DFT results

Crystal; Space group; System; Functional; Remark; Result
orthorhombic RuNi5; Pmmn, orthorhombic; (010) surface plane, film thickness 11.2 Å; HISS; -; workfunction 4.03 eV
Mn2HfSnO6; R3; In substituting for Mn (6-fold site), 1 in 8; r²SCAN; doubtful: the moment doesn't fit the electron count, so bands are partly filled on this k-mesh; "calculated largest energy gap near the Fermi level 1.656 eV; calculated HOMO-LUMO energy gap ΔEHL 0.000 eV"
K2Mg3SiP4; C2; Cu substituting for Mg (site 1 of 3), 1 in 9; LDA; doubtful: it includes the strain energy of another functional's geometry; ΔE_sub 1.38 eV
Mo3W3Si2; R32; -; WC; -; "density of states N(E) averaged over approximately EF ± 0.4 eV 0.459 states/eV per atom; energy relative to the composition-weighted average of Mo3Si and W3Si in their Pm-3n forms -3.306 meV per atom"
monoclinic ZrTiSn2S8; P2/m, monoclinic; -; r2SCAN+D3(BJ); doubtful: the average over energy may be far from the value at the Fermi level itself, and can even change the other way; density of states N(E) averaged over approximately EF ± 0.4 eV 0.119 states/eV per atom
monoclinic In2HfSe3; P21/m, monoclinic; Pb at the In position (6-fold site), sublattice concentration 1/8; SOGGA11; doubtful: it includes the strain energy of another functional's geometry; ΔE_sub 0.13 eV
tetragonal Zn5SSe2Te2; I-4m2, tetragonal; (100) surface plane, film thickness 8.2 Å; r2SCAN+D4; -; specific surface energy 0.46 J/m²
orthorhombic HfPdGa2; Pnma, orthorhombic; (100) surface plane, film thickness 13.0 Å; rev-vdW-DF2; -; calculated energy band gap 0.00 eV
triclinic V2OF4; P-1, triclinic; -; HLE17; -; largest local spin magnetic moment μ_spin 2.124 μB
tetragonal SrAuZn2Ga; I4mm, tetragonal; neutral Au-on-Zn antisite, 25-atom supercell, referenced to the pure elements; HSE06; doubtful: it includes the strain energy of another functional's geometry; ΔEf -0.25 eV
monoclinic Ta3Mo; P21/m, monoclinic; (010) surface plane, film thickness 9.2 Å; PBEsol+DMFT; -; "largest screened d-shell local moment in the paramagnetic phase 0.101 μB; maximum instantaneous local moment of a d shell 1.758 μB; quasiparticle mass renormalization 1.022"
tetragonal In5NAs4; I-4, tetragonal; neutral In-site vacancy (next to 1 N), 30-atom supercell, referenced to the pure elements; rev-vdW-DF2; doubtful: it includes the strain energy of another functional's geometry; ΔEf 2.98 eV
Pb5S2Se3; Immm; -; PBEsol; without LO-TO splitting; highest-frequency Γ mode without LO–TO splitting 191 cm^-1
W2MoVO8; Cmm2; (100) surface, 10.2 Å film; PBEsol; doubtful; workfunction 4.42 eV
TiIrGe; P-6m2; (11-20) surface, 10.6 Å film; WC; -; density of states N(E) averaged over approximately EF ± 0.2 eV 0.950 states/eV per atom
HfTiSnS6; Cm; sheet, 2 layers; r2SCAN+D3(BJ); -; direction-averaged hole mass mh (harmonic mean) 0.437 m_0
tetragonal LiCd2GaTe4; I-42m, tetragonal; -; PET-MAD-S 1.6 (machine-learned potential); -; volume 32.5 Å^3/atom
trigonal LaYO3; P3m1, trigonal; neutral La-site vacancy, 30-atom supercell, referenced to the pure elements; WC; doubtful: it includes the strain energy of another functional's geometry; ΔEf 12.77 eV
orthorhombic TaWS4; Pmmn, orthorhombic; 2D sheet, 3L; MS-PBEl; -; workfunction 5.87 eV
hexagonal PbBrI; P-62m, hexagonal; -; AM05; -; volume 32.1 Å^3/atom
vacancy-ordered double perovskite Cs2TeCl6; Fm-3m; (111) surface, 12.0 Å film; optB88-vdW; -; calculated smallest direct gap 2.841 eV
RuRh3; P63/mmc; (0001) surface, 8.6 Å film; rev-vdW-DF2; -; density of states N(E) averaged over approximately EF ± 0.2 eV 1.520 states/eV per atom
orthorhombic Rh2InP; Pmmn, orthorhombic; -; PET-OMAD-S (machine-learned potential); -; volume 16.0 Å^3/atom
hexagonal ScMoC2; P63/mmc, hexagonal; -; r²SCAN; -; density of states N(E) averaged over approximately EF ± 0.2 eV 0.626 states/eV per atom
monoclinic HfVO4; P21/c, monoclinic; -; PBEsol; -; "density of states N(E) averaged over approximately EF ± 0.4 eV 0.359 states/eV per atom; spin polarization near EF 99.43 %; Voigt–Reuss–Hill shear modulus 50.76 GPa; Young's modulus E in the Hill approximation 141.3 GPa; largest local spin magnetic moment μ_spin 0.857 μB; ν (Hill average) 0.392"
trigonal Ag6Mo2O7F3Cl; P3m1, trigonal; -; evGW0@r2SCAN; -; "calculated largest energy gap near the Fermi level 3.034 eV; calculated HOMO-LUMO energy gap ΔEHL 3.034 eV"
tetragonal ZrAu; P4/nmm, tetragonal; Ag at the Au position, sublattice concentration 1/16; MACE-MPA-0 (machine-learned potential); -; ΔE_sub 0.74 eV
La5Ag3; P4/mmm; -; HSEsol; -; density of states N(E) averaged over approximately EF ± 0.2 eV 0.939 states/eV per atom
triclinic YZr4O9; P1, triclinic; -; PBEsol; doubtful: the average over energy may be far from the value at the Fermi level itself, and can even change the other way; density of states N(E) averaged over approximately EF ± 0.4 eV 0.296 states/eV per atom
YMn8Fe4; I4/mmm; neutral Fe-on-Mn antisite (14-fold site), 26-atom cell; HSE06; -; "density of states N(E) averaged over approximately EF ± 0.4 eV 0.480 states/eV per atom; spin polarization near EF -45.78 %; total spin moment per cell 81.05 μB; largest local spin magnetic moment μ_spin 4.061 μB"
rhombohedral Hf3Zr5N8; R-3m, rhombohedral; C at the N position (next to 3 Hf and 3 Zr), sublattice concentration 1/16; PET-MAD-S 1.6 (machine-learned potential); -; ΔE_sub 1.24 eV
hexagonal ScAuIn; P-62m, hexagonal; -; PET-OMat-S (machine-learned potential); -; "Voigt–Reuss–Hill shear modulus 41.70 GPa; Young's modulus E in the Hill approximation 108.3 GPa; elastic stiffness coefficient c11 161.1 GPa; elastic stiffness coefficient c12 61.80 GPa; elastic stiffness coefficient c13 74.89 GPa; elastic stiffness coefficient c33 92.63 GPa"